First-principles data

ScZnKS3 in Cmcm by r²SCAN => mass per unit volume 3.00 g/cm3, energy relative to the most stable decomposition products 20 meV atom⁻¹, cohesion energy 4.20 eV atom⁻¹
ZrCo4Al in F-43m by r²SCAN => mass per unit volume 7.52 g/cm3, energy relative to the most stable decomposition products 80 meV atom⁻¹, cohesion energy 4.94 eV atom⁻¹, electronic density of states at the Fermi level N(EF) 1.18 per eV per atom